crystal	space group	case	method	remark	result
ZrSe2	Fm-3m, #225	-	GGA-PBEsol	doubtful	near-Fermi-level density of states (DOS, window half-width ≈ 0.2 eV) 0.521 states/eV per atom
GeSiCSn	Pmm2, #25	at 8 GPa	r2SCAN meta-GGA	-	near-Fermi-level density of states (DOS, window half-width ≈ 0.2 eV) 0.231 states/eV per atom; mean magnitude of the group velocity on the Fermi surface 9.152 10⁵ m/s
TaSi2CGe2	P3m1, #156	at 12 GPa	GGA-PBEsol	doubtful: the cells may differ in a second way, such as a distortion that only some of them made, so their differences needn't come from the stated change	near-Fermi-level density of states (DOS, window half-width ≈ 0.2 eV) 0.309 states/eV per atom
MoReTe4	P-6m2, #187	-	GGA-PBE	-	near-Fermi-level density of states (DOS, window half-width ≈ 0.2 eV) 0.583 states/eV per atom